{"formula": "NiSi", "sg": "Pnma", "case": "substrate-free layer, 1.28 nm thick, parallel to the (100) plane, 20-atomic-layer slab, Si-terminated on both sides, unrelaxed spacing of 0.87 Å to the subsurface Ni layer, ordered H adlayer of 5.4 atoms/nm² on the top surface", "xc": "PBEsol on rescaled r2SCAN geometries", "density of states at the Fermi level (per atom of the conductor) [states/(eV atom)]": 0.284}